* amorphous SiO2 with 4.1 OH per nm², reaction O-H* + Ru(EtCp)2 → O-Ru(EtCp)* + EtCpH (Ru(EtCp)2 = bis(ethylcyclopentadienyl)ruthenium) at a full inhibitor layer of 1,3-diisopropylimidazol-2-ylidene (bound by IiPr + H* → C9H17N2*; 0.7 per nm²), 1.45 nm² cell, gas at 10 Pa: transition-state theory on rev-vdW-DF2//r2SCAN+rVV10 (remark: not checked against measurements; one patch of a glass that a learned potential made; the slab has a lower form; with estimated vibrations) Arrhenius activation energy of the reaction from the adsorbed state (250 °C) 1.69 eV, log10 of the rate constant of the reaction from the adsorbed state in s⁻¹ (250 °C) -3.0, log10 of the reverse rate constant in s⁻¹ (250 °C) 6.2, Arrhenius activation energy of desorption of the gaseous product (250 °C) 1.67 eV, log10 of the rate constant of desorption of the gaseous product in s⁻¹ (250 °C) -0.7, log10 of the forward rate per site in s⁻¹, ignoring the reverse reaction (250 °C) -10.2